Computed values

Task: estimate the DFT-HSE06 result for iron replacing indium in rock-salt InP [Fm-3m, cubic] (dopant: Fe, 25%).
Answer: density of electronic states g(E) within roughly 0.4 eV on either side of the Fermi level 0.336 states/eV per atom, spin polarization near the Fermi level 13.26 %, net spin magnetisation per cell 4.365 μB and highest spin magnetic moment among all atomic sites 3.754 μB

Q: What does optB86b-vdW give for a 2D sheet of Hf2ZrS3Se3 [P31m, trigonal] (3L)?
A: The theoretical minimum direct energy gap is 1.409 eV.